Computed values

Hf₈C₃N₄ in C2/m, no. 12, Zr at the Hf position (next to 1 C and 4 N), on 1 of 16 sublattice sites; rMS-RPBEl (remark: doubtful: it includes the strain energy of another functional's geometry); energy of substitution: 0.0 eV
Cs₃H₂Br in P3̄m1, no. 164, Ba at the Cs position (next to 6 H), on 1 of 12 sublattice sites; PET-OMat-S (machine-learned potential); energy of substitution: 0.1 eV
zinc-blende magnesium selenide in F4̄3m, no. 216, Cr at the Mg position, on 1 of 27 sublattice sites; PET-OMat-S (machine-learned potential); energy of substitution: 2.6 eV
Ba₂GeSe₄ in P2₁/m, no. 11, Fe at the Ge position, on 1 of 4 sublattice sites; PET-OMat-S (machine-learned potential); energy of substitution: 0.9 eV